{"compound": "Lu3MgN", "space_group": "Pm-3m, cubic", "method": "OFR2", "formation energy [eV/atom]": -0.81}
{"compound": "cubic CaO3Si perovskite", "method": "MS-PBEl", "formation energy [eV/atom]": -2.76, "observed": "CaO3Si (pseudo-wollastonite): formation enthalpy -1628.4 kJ/mol (298 K)"}
{"compound": "TaIr", "space_group": "Cmmm", "method": "MACE-MPA-0 (machine-learned potential)", "formation energy [eV/atom]": -0.53}
{"compound": "Y2PbSnO6", "space_group": "R-3", "method": "r²SCAN", "formation energy [eV/atom]": -2.62}
{"compound": "B6ScV2", "space_group": "P6/mmm, hexagonal", "method": "HSE06", "remark": "doubtful: it includes the strain energy of another functional's geometry", "formation energy [eV/atom]": -0.84}
{"compound": "BrCaO", "space_group": "C2/m, monoclinic", "method": "RPA@r2SCAN", "formation energy [eV/atom]": -2.28}
{"compound": "HfScY", "space_group": "I4mm, tetragonal", "method": "PBEsol", "formation energy [eV/atom]": 0.10}
{"compound": "Li6PO5I", "space_group": "F-43m", "method": "RPA@r2SCAN", "formation energy [eV/atom]": -2.30}
{"compound": "CuNi", "space_group": "R-3m, rhombohedral", "method": "PBEsol", "formation energy [eV/atom]": 0.01}
{"compound": "Cu3SbTe4", "space_group": "I-42m, tetragonal", "method": "optB88-vdW", "formation energy [eV/atom]": -0.04}
{"compound": "Li3SSbSe3", "space_group": "Cm, monoclinic", "method": "HSE06", "formation energy [eV/atom]": -0.89}
{"compound": "KNaScTe4Y", "space_group": "P2/m, monoclinic", "method": "PET-MAD-S 1.6+D3(BJ) (machine-learned potential)", "formation energy [eV/atom]": -1.55}
{"compound": "N2SrTa", "space_group": "R-3m, rhombohedral", "method": "SG4", "formation energy [eV/atom]": -1.09}
{"compound": "Ge2NiPtSi2", "space_group": "R-3m, rhombohedral", "method": "HSE06", "formation energy [eV/atom]": -0.30}
{"compound": "Al3AsPSb", "space_group": "P3m1, trigonal", "method": "optPBE-vdW", "formation energy [eV/atom]": -0.44}
{"compound": "Co5NiPt3", "space_group": "P31m, trigonal", "method": "PBEsol", "formation energy [eV/atom]": 0.01}
{"compound": "Rb2Se4TaTl", "space_group": "I-42m, tetragonal", "method": "PBEsol", "formation energy [eV/atom]": -0.90}
{"compound": "Cl6K2S", "space_group": "Fm-3m, cubic", "method": "PET-OMAD-S (machine-learned potential)", "formation energy [eV/atom]": -1.07}
{"compound": "Nb2Pt2Sr", "space_group": "I4/mmm, tetragonal", "method": "vdW-DF3-opt2", "formation energy [eV/atom]": -0.33}
{"compound": "Mg3RuTi2", "space_group": "P4/mmm, tetragonal", "method": "r²SCAN", "formation energy [eV/atom]": -0.15}
{"compound": "Nb3Au2", "space_group": "I4/mmm", "method": "r2SCAN-L", "formation energy [eV/atom]": -0.15}
{"compound": "MnZnCl2", "space_group": "C2/m", "method": "PBEsol", "formation energy [eV/atom]": -0.49}
{"compound": "Al2Ga2N3P", "space_group": "P3m1, trigonal", "method": "r²SCAN", "formation energy [eV/atom]": -0.81}
{"compound": "CoPt7", "space_group": "Fm-3m, cubic", "method": "r²SCAN", "formation energy [eV/atom]": -0.09}
{"compound": "Cu2Sn3", "space_group": "P-3m1, trigonal", "method": "optB88-vdW", "remark": "doubtful: it includes the strain energy of another functional's geometry", "formation energy [eV/atom]": 0.21}
{"compound": "TiGa", "space_group": "Amm2", "method": "PBEsol", "formation energy [eV/atom]": -0.46}
{"compound": "BiSb3S4O4", "space_group": "Amm2", "method": "HSE06", "formation energy [eV/atom]": -0.64}
{"compound": "HgPb2Se4Sn", "space_group": "R-3m, rhombohedral", "method": "r²SCAN", "formation energy [eV/atom]": -0.46}
{"compound": "InSe4Ta", "space_group": "P2/c, monoclinic", "method": "r²SCAN", "formation energy [eV/atom]": -0.65}
{"compound": "Mo2NbSb", "space_group": "P42/mmc, tetragonal", "method": "PET-MAD-S 1.6 (machine-learned potential)", "formation energy [eV/atom]": -0.12}
{"compound": "CaInLaZn", "space_group": "F-43m, cubic", "method": "HSE06", "formation energy [eV/atom]": -0.47}
{"compound": "CdZnSnSe4", "space_group": "I-4", "method": "PET-MAD-S 1.6 (machine-learned potential)", "formation energy [eV/atom]": -0.64}